CdBiS2Cl in C2/m, neutral Bi vacancy, 30-atom cell
functional: r2SCAN
total spin moment per cell: 3 Bohr magnetons

tetragonal Hg2SnSiAs4 (100) surface in #82, slab thickness = 12.0 Å
functional: HISS
EA: 4.17 eV

LiFePb2O6, (010) film, with a thickness of about 8 Å, orientation given in the ordered crystal's own axes
functional: HSE06
remark: not the ground state
ionization potential: 5.64 eV

tetragonal RuRhGa2 in #123, point defect Rh_Ga^×, 32-atom cell, μi = μi(pure element)
functional: r²SCAN+SOC
remark: doubtful: it includes the strain energy of another functional's geometry
ΔEf: 1.84 eV